When yttrium aluminum carbide (YAlC) (Cmcm) is calculated with optB86b-vdW, the volume is 17.7 Å³/atom. When BaInSn (P63/mmc) is calculated with r2SCAN, the net moment is 0.00 μB/atom. We ran r2SCAN+rVV10, from the optical spectrum on Y4P3S (I4/mmm) and found that its plasma energy of the free electrons is 3.95 eV. When ordered Al2CSe0.5S0.5 (P3m1) is calculated with rev-vdW-DF2, the net moment is 0.00 μB/atom. We ran HSE06, with r2SCAN's spin-orbit correction on cadmium telluride (CdTe) and found that its calculated band gap in the photodiode is 1.31 eV. We ran perturbation theory (r2SCAN) on indium sulfide (In4S3) (Pnnm) and found that its electronic permittivity, as AMSET was given it is 10.5. When zirconium copper silicide (ZrCu4Si2) (P42/mnm) is calculated with r2SCAN, the phonon-limited resistivity at 300 K is 21.3 μΩ cm. We ran Boltzmann equation in r2SCAN+U on MgVO3 (Cmcm) (remark: without scattering by spins) and found that its ratio of the best direction's lattice thermal conductivity to the worst's at 600 K by the Boltzmann equation in r2SCAN+U is 1.47, its lattice thermal conductivity in its worst direction at 600 K by the Boltzmann equation in r2SCAN+U is 4.46 W/(m K) and its mean lattice thermal conductivity in r2SCAN+U at 600 K is 5.64 W/(m K).